We ran r²SCAN on P substituting for Al at the Σ5 (310)[001] symmetric tilt grain boundary in L12 Al3Sc (one solute atom per 1.06 nm²) (remark: not checked against measurements) and found that its min E_seg vs. substitutional solute in bulk Al3Sc (E_seg < 0: segregation favored) is -1.08 eV.